HSE06 hybrid DFT predicts that the Cu interstitial neighboring a Lu substitutional on Hf (Cuᵢ–Lu_{Hf}) in baddeleyite-type hafnium(IV) oxide (most favourable atomic arrangement for each defect charge) (remark: not checked against measurements) has a lowest principal value of the force dipole tensor at defect charge q = 0 (positive when it dilates the crystal) of 10.8 eV, an intermediate eigenvalue of the elastic dipole tensor in charge state 0 (positive for lattice expansion) of 14.7 eV and a maximum eigenvalue of the elastic dipole tensor P_ij for q = 0 (positive = expansive) of 18.1 eV.